Calculated properties

When a (112)-oriented Ni₂CeAs₂ surface (P4/nmm) is calculated with r2SCAN, the adsorption energy of O by r2SCAN is -1.00 eV, the adsorption energy of C by r2SCAN is 2.18 eV and the adsorption energy of C less that of O by r2SCAN is 3.182 eV. When a (0001)-oriented Fe₃Y surface (P6₃/mmc) is calculated with r2SCAN, the adsorption energy of O by r2SCAN is -1.881 eV. When a (100)-oriented Th6Mn23-type Fe₂₃Y₆ surface is calculated with r2SCAN, the adsorption energy of O by r2SCAN is -3.143 eV. When a (010)-oriented NiBaO₂ surface (Cmcm) (slab: large) is calculated with r2SCAN, the adsorption energy of O by r2SCAN is 1.46 eV. When a (0001)-oriented Au₃Pt₂ surface (R3̄m) is calculated with r2SCAN, the adsorption energy of O by r2SCAN is 2.69 eV, the adsorption energy of CO by r2SCAN is -0.48 eV and the adsorption energy of O less that of CO by r2SCAN is 3.167 eV. We ran r2SCAN on In₆Ba (P4/nbm) (remark: −0.49 eV and −0.79 eV on other faces) and found that its adsorption energy of O by r2SCAN is -0.71 eV. When a (111)-oriented Pd₃Mo₂ surface (C2/m) (slab: large) is calculated with r2SCAN, the adsorption energy of O by r2SCAN is -1.257 eV, the adsorption energy of OOH by r2SCAN is 2.55 eV and the adsorption energy of O less that of OOH by r2SCAN is -3.80 eV. When a (001)-oriented Al₃Mo₄Sc₂C₃ surface (Cmcm) is calculated with r2SCAN, the adsorption energy of O by r2SCAN is -2.53 eV, the adsorption energy of N by r2SCAN is -2.37 eV and the adsorption energy of N less that of O by r2SCAN is 0.163 eV.